Crystal & Space group & Case & Functional & Result \\
\hline
Sc3CS2 & P-3m1, no. 164 & - & r2SCAN meta-GGA & total magnetic moment per atom 0.00 μB per atom \\
BaAs2O6 & P-31m, no. 162 & (20-21) surface & r2SCAN meta-GGA & surface energy per unit area 0.68 J/m2 \\
pyrite-type SiN2 & - & (100) surface & r2SCAN meta-GGA & ionization potential 6.10 eV \\
Rb3Te & Pnma, no. 62 & wavelength: 555, thickness: 200 & r2SCAN, for the best-conducting or the mean polarisation & photon energy for an interband contribution of 1 to the imaginary permittivity (light polarized along the best-conducting direction or polarization-averaged) 0.48 eV \\
Co3BeSi4 & R-3m, no. 166 & - & GGA-PBEsol & logarithmic average phonon frequency ω_log 26.2 meV; London penetration depth λL in the clean limit 48 nm; clean-limit coherence length 2658 nm; product λ⟨ω²⟩ of EPC constant and mean square phonon frequency 371 meV² \\
Mg8Ni3O12 & P3112, no. 151 & temperature: 300 & Boltzmann equation in r2SCAN+U & mean phonon Γ/ω (r2SCAN+U, 300 K) 1.7 % \\
MnPtGe & Pnma & - & r2SCAN meta-GGA & density 11.04 g/cm³; energy relative to competing phases 21 meV per atom; cohesive energy 4.75 eV/atom; total DOS at the Fermi energy 0.29 per eV per atom \\
ZrNbB4 & P6/mmm, no. 191 & - & r2SCAN meta-GGA & formation energy from the elements -0.92 eV/atom \\